First-principles data

monoclinic HfO2 [P21/c], Mg on Hf's site next to interstitial Cu, charge +1, atom: Cu with 4 O at 1.82 to 1.85 Å, 1 Mg at 2.51 Å and 1 Hf at 2.64 Å, part of the defect by DFT (r2SCAN) => net Bader charge on Cu in the ground state 1.15 e
hexagonal VSi2 [#180], substrate-free layer, 2.32 nm thick, parallel to the (0001) plane, 11-layer slab by DFT (r2SCAN) (remark: magnetic here, unlike the bulk, perhaps spuriously) => relaxed interlayer distance between layers 1 and 2 from the top 2.123 Å, relaxed interlayer distance between layers 2 and 3 from the top 2.111 Å, relaxed interlayer distance between layers 3 and 4 from the top 2.109 Å
Pca2₁ HfO2 with Sc on 12.5% and Mo on 6.25% of the cation sites, stress-free, one Hf26Sc4Mo2O64 SQS, monodomain, 1 = long axis, 3 = polarization direction with fluorite as the nonpolar reference by hybrid DFT (HSE06) (remark: not checked against measurements) => elastic modulus C44 87 GPa, elastic modulus C55 65 GPa, elastic modulus C66 111 GPa
fluorine-terminated 4H-SiC(000-1) with one C-F bond per top-layer C atom, etch step (*Si)3CF + H(g) → (*Si)2CHF + *Si• (H• breaking the C-Si back bond, from the C side), 0.98 nm² supercell by HSE06-D3(BJ)//r2SCAN+rVV10 (remark: on the hexagonally stacked one of this polytype's two terraces) => computed thin-slab bandgap (before the etch step, surface states included) 2.86 eV, highest occupied level of the slab relative to the vacuum level before reaction -8.43 eV, E_LUMO (slab, before reaction, vs. vacuum) -5.57 eV, computed E_g (thin slab with surface states, after the step, any gaseous product desorbed) 1.51 eV, position of the slab's highest occupied electronic level after the step and loss of any gaseous product (vacuum level set to zero) -7.33 eV, E_LUMO − E_vac of the slab (after the step, any gaseous product desorbed) -5.82 eV
amorphous Nb2O5, reaction Nb-O + H2S → Nb-SH + H-O of one molecule with one Nb-O bond, at one 2.01 Å bond picked for a low transition state, with the attacked Nb bonded to 5 O, and the leaving O to 2 Nb at an angle of 151° to the bond by transition-state theory on r2SCAN+rVV10 (remark: not checked against measurements; a learned potential made the glass; other bonds change too; may be several orders of magnitude too high; the search is unsure in glasses with a metal; the attacked bond doesn't fully break; no tunnelling or back reaction) => common logarithm of the rate constant in s⁻¹ at T = 25 °C, given a molecule neighboring the bond 7.3, reaction rate per bond at 25 °C in equilibrium with a gas reservoir at 1 bar (log10 of the value in s⁻¹) 2.4
rhombohedral ZnInGaO4 [#160], Mn at the Ga position (Mn_Ga), direction-averaged, ordered cell, neutral charge state, unpaired electrons: 4 by PBEsol (partly with r2SCAN force constants) + T-matrix and Boltzmann transport (remark: the same calculation in r2SCAN missed its lab check; leaves out scattering by the defect's spin or reorientation; the real, disordered material conducts heat much less well) => defect density required to reduce the lattice thermal conductivity by 10% at 300 K 4.2e+20 cm^-3
the aqueous cleavage of the Si-Ge bond of Si(OH)3-Ge(SiH3)3 (a cluster model of SiGe) by F⁻, 3 further explicit waters, etchant at 1 mol/L, associative path by r2SCAN-D4/SMD//B3LYP-D4 (remark: this method missed its lab check; ωB97M-V's barriers for Ge and SiGe are far above those from measured etch rates) => activation free energy at 25 °C (largest rise from the reactants or any earlier minimum) 36.1 kJ mol⁻¹, log10 of the Eyring rate constant per bond (s⁻¹) at 25 °C and 1 M etchant 6.5
Si3N4/GaN(1-100) interface with a nearby nitrogen vacancy, interface 2, 1.6 Å into GaN, 4×Ga coordination by hybrid DFT (HSE06) (remark: one site in one model) => total spin moment in charge state -1 0.00 Bohr magnetons, closest Ga–Ga distance across the vacancy at charge -1 2.66 Å
reaction Ru(C6H6)(chd)* → Ru(chd)* + C6H6* on Ru(10-11), chd: 1,3-cyclohexadiene by r2SCAN+rVV10//rev-vdW-DF2 (remark: the same calculation in rev-vdW-DF2 missed its lab check; the path may rise further; only an estimate, as no saddle converged; further bonds break past the saddle) => transition-state energy relative to the adsorbed reactant 0.59 eV, energy of the activated complex relative to the reactant in the gas phase -1.76 eV
amorphous In-Zn oxide (In:Zn = 1:2), O atom (bonded to 1 In and 2 Zn; to 2 In and 2 Zn without the defect; 1.78 Å from the defect) at an O vacancy holding two H (charge +2; as one H on metal and a hydroxyl; the missing O was bonded to 2 In and 1 Zn; nearest metals Zn at 1.9 Å, In at 2.0 Å, In at 2.0 Å, In at 3.2 Å and Zn at 3.9 Å) by LAK on r2SCAN geometries (remark: such values missed their lab check; a learned potential made the glass) => ¹⁷O quadrupolar coupling constant C_Q 4.32 MHz
Si(100)-(2×1), with one H on each dimer atom, then modified (H replaced by I: 0.8 per nm²), recoil ejection of SiI from the surface, kick along the outward normal to the group SiI as a whole, which has 3 Si-Si bonds to the surface and whose Si lies 2.29 Å below the highest atom, 1.18 nm² cell at 0 K by DFT (r2SCAN) (remark: this method missed its lab check on differences between elements' cohesive energies) => energy to remove a neutral SiI fragment to infinity without any relaxation 6.42 eV
β-Si3N4, pair made of O at the N position and Al at the Si position (O_N–Al_Si), N site with 3 Si ligands, mean bond length 1.73 Å, net spin moment 0 μB when the charge is 0 and 1 μB when it is -1 by DD-r2SCAN (remark: one charge is never the lowest (negative U); from an extrapolated curve; such values missed their lab check) => lattice relaxation energy in charge state -1, starting from the relaxed structure of charge state 0 2.43 eV
alpha-Al2O3 [#167], pair made of Zn at the Al position and Y at the Al position (Zn_Al–Y_Al), charge +2, spin 3/2, about C1 symmetry, nucleus: O with 3 Al at 1.91 to 2.13 Å, with the most spin by hybrid DFT (HSE06) (remark: the ground state is unsure) => isotropic ¹⁷O HFCC -16.7 MHz, ¹⁷O anisotropic HFCC A_aniso (A∥ = A_iso + 2A_aniso) -38.0 MHz, electric quadrupole interaction constant eQV_zz/h of O-17 -12.0 MHz, EFG asymmetry parameter η 0.29, net spin within the atom's Voronoi cell 0.730 electrons, PAW-sphere s spin population of the atom 0.012 electrons
rutile SnO2 [P42/mnm], Co on Sn's site, charge -1, spin 2, about D2h symmetry, nucleus: Sn with 6 O at 2.04 to 2.09 Å, 3.15 Å from the atom with the most spin, mean of 2 alike by r2SCAN on HSE06 geometries => net spin within the atom's Voronoi cell -0.001 electrons
a layer of atomic O on the Pt(111) surface, 14.8 O atoms/nm² by BEEF-vdW on rescaled rev-vdW-DF2 geometries (remark: the same calculation in rev-vdW-DF2 missed its lab check on pure metals; metastable, as a structure with a displaced host atom lies over 1 eV lower) => integral adsorption energy per O atom relative to gaseous H2O − H2, negative if exothermic 2.21 eV
orthorhombic Ta3N5, Pt at an interstitial site (Pt_i) by r2SCAN with HSE06 band edges (remark: a lower state may be missing; a further charge may be stable) => lower limit of the stable charge states 0.00 e
OH-terminated amorphous SiO2 (4.1 OH nm⁻²), band of the twist of CH2 bonded to C and N (mixed with the umbrella of CH3 bonded to C; the higher in wavenumber of 2 such; one mode per cell) at the reacting site after the step O-H* + SiMe3(NEt2) → O-SiMe2(NEt2)* + CH4, 1.5 nm² supercell by rev-vdW-DF2 (remark: not checked against measurements; one small patch, and a learned potential made the glass; the product may have lower forms) => absolute IR intensity A per cell (E-field perpendicular to the surface) 0.3 km/mol
reaction [Ce(C3H2O4)(H2O)8]⁺ + C3H2O4²⁻ ⇌ [Ce(C3H2O4)2(H2O)4]⁻ + 4 H2O in aqueous solution, ligand, in any protonation state: malonate by PBE0-D3(BJ)/SMD//B3LYP-D4 with no outer waters (remark: the same calculation in ωB97M-V/SMD missed its lab check; the method's mean absolute error on like measurements is 10.0 log units) => log10 of the stability constant at 25 °C 12.9
wurtzite AlN, K at the Al position (K_Al), net magnetization 0 μB (q = 0), 1 μB (q = -1) by HISS + one-dimensional multiphonon theory with HSE06 coupling (remark: the spin is unsure; may be a broken-symmetry spin state; from an extrapolated curve; other routes probably dominate; depends on where the coupling is taken; such values missed their lab check badly, and real capture can be far faster) => direct NMP hole capture cross section, 300 K, charge state -1 2.9e-17 cm²
GaAlSb2 [P-4m2], interstitial Mn, an ordered alloy by hybrid DFT (HSE06) => closest manganese–gallium distance, charge state +2 2.78 Å, closest manganese–gallium distance, charge state +1 2.60 Å
bare Cu(100), Cl atom (bonded to 4 Cu of the surface) of the adsorbed product of the step WCl5 → WCl4* + Cl*, coverage 0.99 per nm² by r2SCAN ΔSCF on r2SCAN+rVV10 geometries (remark: not checked against measurements; may be in another magnetic state; the product may have lower forms) => BE(Cl 2p3/2) + Φ(adsorbate-free surface) − BE(Cl 2p3/2, Cl bonded to H in HCl gas) -4.50 eV, Cl 2p3/2 BE shift, initial-state part (adsorbate-free surface WF added, reference: Cl bonded to H in gas-phase HCl) 0.32 eV, electronic relaxation part of the work-function-corrected chlorine 2p3/2 XPS shift vs. Cl attached to H in HCl vapour (Φ of the adsorbate-free surface added) -4.82 eV
MoO2Br2* → MoO2Br* + Br* on Mo-precovered, Si-terminated tetragonal MoSi2(112) (19.4 Mo/nm²), 1.24 nm² surface supercell by RPBE//rev-vdW-DF2 (remark: the surface itself rearranges; an adsorbed state may be short-lived; it may split as it lands; the layer rearranges into a lower form than its reference; only an estimate, as no saddle converged) => transition-state energy relative to the adsorbed reactant 0.06 eV
an extra Ge atom in amorphous La2O3, charge +2, Fermi level at mid-gap, mean over cells' lowest sites by PBEsol on r2SCAN geometries (remark: not checked against measurements; a learned potential made the glass; the glass settled further in some cells; this method may prefer other sites) => solution energy with respect to elemental bulk Ge -0.91 eV, formation energy with μ_Ge set to the energy of an isolated Ge atom -5.06 eV
amorphous indium-zinc oxide (2:1 In:Zn), O atom (bonded to 3 In and 1 Zn; 3.18 Å from the defect) at two interstitial H from a split H2 (charge 0; as one H on metal and a hydroxyl; the metals nearest to either H are Zn at 1.6 Å, Zn at 2.4 Å, In at 2.5 Å, Zn at 2.6 Å and In at 2.7 Å) by LAK on r2SCAN geometries (remark: such values missed their lab check; a learned potential made the glass) => ¹⁷O quadrupolar coupling constant C_Q 2.64 MHz